We ran r2SCAN+rVV10 on a surface Hf atom (bonded to 6 O, and to Cl of the adsorbate; 1.3 Å below the adsorbate-free surface's top heavy atom; one of 3 alike) beside the adsorbed product of the step TiCl3* → TiCl2* + Cl* (earlier: TiCl4 dissociates at its bond to Cl) on pristine (-111) facet of m-HfO2 (adsorbate coverage of 0.76 per nm²) (remark: the product may have lower forms) and found that its shortest Hf–O bond is 2.01 Å, its maximum Hf–O bond length is 2.24 Å and its length of the Hf-Cl bond to the adsorbed species is 2.69 Å.